CH3CH2I* → CH3CHI* + H* on Ru(0001) at a DMPD precoverage of 1.3 nm⁻², 1.59 nm² cell, dmpd: 2,4-dimethylpentadienyl by r2SCAN+rVV10//rev-vdW-DF2 (remark: the same calculation in rev-vdW-DF2 missed its lab check on clean surfaces' barriers; only an estimate, as no saddle converged; the clean surface's cell may differ in width; the clean surface's value is doubtful; further bonds break past the saddle) → change in apparent activation energy relative to the clean surface, both measured from the gas phase 0.96 eV